| Compound | Symmetry | Method | Remark | Result |
|---|---|---|---|---|
| HfAuAl | F-43m | r²SCAN | - | VRH shear modulus G 67.44 GPa; isotropic Young's modulus in the Voigt–Reuss–Hill (VRH) scheme 173.8 GPa; C11 207.2 GPa; C12 101.9 GPa; C44 79.55 GPa |
| LaAgOS | P4/nmm | PBEsol | - | VRH shear modulus G 40.96 GPa; isotropic Young's modulus in the Voigt–Reuss–Hill (VRH) scheme 105.7 GPa; C11 166.6 GPa; C12 58.50 GPa; C13 58.38 GPa |
| Zr2Ir3Cd2 | R-3m | PET-OMat-S (machine-learned potential) | - | VRH shear modulus G 38.20 GPa; isotropic Young's modulus in the Voigt–Reuss–Hill (VRH) scheme 104.4 GPa; C11 213.3 GPa; C12 113.3 GPa; C13 85.94 GPa; C33 184.9 GPa |
| BaZnSi3 | I4mm | MACE-MPA-0 (machine-learned potential) | - | VRH shear modulus G 23.30 GPa; isotropic Young's modulus in the Voigt–Reuss–Hill (VRH) scheme 61.74 GPa; C11 83.67 GPa; C12 45.42 GPa; C13 43.35 GPa; C33 98.57 GPa |
| Na8Se3S | Pm-3m | PBEsol | - | VRH shear modulus G 16.08 GPa; isotropic Young's modulus in the Voigt–Reuss–Hill (VRH) scheme 40.21 GPa; highest zone-center phonon frequency of the computed cell 234.6 cm^-1; Na2Se–Na2S mixing energy (Fm-3m endmembers as reference) 2.957 meV/atom; Poisson's ratio (Hill) 0.250; longitudinal sound velocity vl (polycrystalline) 4.388 km s⁻¹ |
| FeNi7 | Fm-3m | EAM (force field) | - | VRH shear modulus G 78.10 GPa; isotropic Young's modulus in the Voigt–Reuss–Hill (VRH) scheme 203.3 GPa; C11 223.7 GPa; C12 144.1 GPa; C44 122.3 GPa; Poisson's ratio (Hill) 0.301 |
| BaNbNiAs2 | I-4m2 | MACE-MPA-0 (machine-learned potential) | - | VRH shear modulus G 33.45 GPa; isotropic Young's modulus in the Voigt–Reuss–Hill (VRH) scheme 88.39 GPa; C11 121.4 GPa; C12 55.80 GPa; C13 64.62 GPa; C33 129.9 GPa |
| AgAlSe2O8 | C2/m | SevenNet-0 (machine-learned potential) | - | VRH shear modulus G 21.22 GPa; isotropic Young's modulus in the Voigt–Reuss–Hill (VRH) scheme 53.05 GPa; Poisson's ratio (Hill) 0.250; longitudinal sound velocity vl (polycrystalline) 3.947 km s⁻¹; transverse elastic wave velocity in the polycrystal 2.278 km s⁻¹; θD from elastic constants 310.6 K |
| CrMn2Ni | Fm-3m | r²SCAN | doubtful | VRH shear modulus G 54.95 GPa; isotropic Young's modulus in the Voigt–Reuss–Hill (VRH) scheme 145.0 GPa; C11 173.6 GPa; C12 113.3 GPa; C44 82.13 GPa; Poisson's ratio (Hill) 0.319 |
| InGaAl4P2As4 | Cm | PET-OMat-S (machine-learned potential) | - | VRH shear modulus G 38.73 GPa; isotropic Young's modulus in the Voigt–Reuss–Hill (VRH) scheme 97.34 GPa; Poisson's ratio (Hill) 0.257; empirical-model Hv 5.848 GPa; longitudinal sound velocity vl (polycrystalline) 5.541 km s⁻¹; transverse elastic wave velocity in the polycrystal 3.171 km s⁻¹ |
| Hf2Mn3Ir | R-3m | SevenNet-0 (machine-learned potential) | not the ground state; doubtful: it relaxed to a cell whose proportions differ from the given one's by over 8% | VRH shear modulus G 40.04 GPa; isotropic Young's modulus in the Voigt–Reuss–Hill (VRH) scheme 111.6 GPa; C11 238.6 GPa; C12 141.0 GPa; C13 141.0 GPa; C33 242.2 GPa |
| Y3Pt2Zn | P4/mmm | MACE-MPA-0 (machine-learned potential) | - | VRH shear modulus G 33.87 GPa; isotropic Young's modulus in the Voigt–Reuss–Hill (VRH) scheme 89.31 GPa; C11 132.1 GPa; C12 65.88 GPa; C13 61.53 GPa; C33 102.7 GPa |
| ZnHg3Se2STe | Pm | Stillinger-Weber (force field) | - | VRH shear modulus G 20.90 GPa; isotropic Young's modulus in the Voigt–Reuss–Hill (VRH) scheme 55.93 GPa; highest zone-center phonon frequency of the computed cell 393.1 cm^-1; Hg4Se2STe–Zn4Se2STe mixing energy (Pm endmembers as reference) 4.837 meV/atom; Poisson's ratio (Hill) 0.338; longitudinal sound velocity vl (polycrystalline) 3.372 km s⁻¹ |
| KRuF6 | R-3 | SevenNet-l3i5 (machine-learned potential) | - | VRH shear modulus G 5.04 GPa; isotropic Young's modulus in the Voigt–Reuss–Hill (VRH) scheme 11.68 GPa; C11 11.57 GPa; C12 -0.63 GPa; C13 4.70 GPa; C33 13.41 GPa |
| La3Bi2Se | Immm | PET-OMAD-S (machine-learned potential) | - | VRH shear modulus G 18.13 GPa; isotropic Young's modulus in the Voigt–Reuss–Hill (VRH) scheme 48.66 GPa; Poisson's ratio (Hill) 0.342; longitudinal sound velocity vl (polycrystalline) 3.132 km s⁻¹; transverse elastic wave velocity in the polycrystal 1.534 km s⁻¹; θD from elastic constants 160.2 K |
| RhCuAs | F-43m | PET-OMat-S (machine-learned potential) | - | VRH shear modulus G 13.22 GPa; isotropic Young's modulus in the Voigt–Reuss–Hill (VRH) scheme 38.40 GPa; C11 137.3 GPa; C12 130.7 GPa; C44 30.10 GPa; Poisson's ratio (Hill) 0.452 |